DFT results

| Formula | Symmetry | Case | Method | Work function [eV] |
|---|---|---|---|---|
| molybdenum | - | (001)-oriented film, t ≈ 8 Å, outermost Mo atoms replaced with Nb | DFT-r2SCAN | 3.82 |
| ordered Sr0.5Ca2.5Zn2(110) slab | P4/mmm | 5.2 Å thin film | DFT-r2SCAN | 2.89 |
| VPt3 | - | (001)-oriented film, approximately 9 Å in thickness, {0001}-oriented in the parent hexagonal frame, rhodium in place of the outermost platinum | DFT-PBEsol | 5.20 |
| HfTi2Al2(100) slab | P4/mbm | 3.7 Å thin film | mBEEF | 4.16 |
| Sc3Ir2Zn(110) slab | P4/mmm | 6.7 Å thin film | SG4 | 3.78 |
| Ag4CuS2(0001) slab | R-3m | 7.1 Å thin film | DFT-r2SCAN | 4.51 |
| BaCuSe2(001) slab | P4/nmm | 9.4 Å thin film | DFT-HSE06 | 5.28 |
| SrMgAl4(10-10) slab | P6/mmm | 8.0 Å thin film | DFT-HSE06 | 4.41 |
| SrIrIn2(001) slab | Cmcm | 16.1 Å thin film | r²SCAN+SOC | 3.80 |
| PdNi4 | - | (110)-oriented film, around 8 Å thick, {210} surface in the parent cubic setting | DFT-PBEsol | 4.53 |
| Pt2Cu | - | (001)-oriented film, t ≈ 11 Å, outermost Pt atoms replaced with Pd | DFT-r2SCAN | 5.09 |
| YSc2Te4(001) slab | C2/m | 19.2 Å thin film | DFT (LDA) | 4.86 |